DFT results

AlB4P3As2 [R3m], O substituting for P (site 1 of 3), 1 in 12; r2SCAN+D3(BJ); substitution energy: -0.12 eV
Rh2CoAl4 [P4/mmm], Ni replacing Rh (site 1 of 2), 1 out of 8; DFT-HSE06; substitution energy: -0.14 eV
Pd5Al6 [C2/m], Zn substituting for Al (12-fold site), 1 in 30; DFT-PBEsol; substitution energy: 0.49 eV
NaFeSO4F [P-1], N replacing O (site 4 of 4), 1 out of 16; r2SCAN+rVV10; substitution energy: 3.08 eV
L10 AuCu [P4/mmm], In substituting for Cu, 1 in 16; DFT-r2SCAN; substitution energy: -0.06 eV
In5Al2P7 [P1], Ge substituting for In (site 2 of 5), 1 in 10; r2SCAN+D3(BJ)-ATM; substitution energy: 1.60 eV
rhombohedral LaGaO3, Ge replacing Ga, 1 out of 6; DFT (LDA) (remark: doubtful: it includes the strain energy of another functional's geometry); substitution energy: 2.38 eV
MgAl2O4 [Cmcm], Nb replacing Mg, 1 out of 10; DFT-r2SCAN; substitution energy: 6.00 eV